1. Nb₄PtRu₅ [C2/m, No. 12]: r2SCAN meta-GGA (remark: metallic, and in good metals electrons carry most of the heat) bulk over shear modulus 2.60, longitudinal sound speed 5.81 km/s, transverse sound speed 2.93 km/s, mean sound speed 3.29 km/s, Debye temperature 392 K, minimum lattice thermal conductivity 1.0 W/(m K)